Calculated properties

According to DFT-HSE06, the N_O defect (site 3 of 8) in triclinic Y2TaNbO8 [P1] (1 in 24) has a calculated gap between filled and empty levels of 2.368 eV, a net spin moment of the cell of 1 μB and a largest spin moment on one atom of 0.664 μB.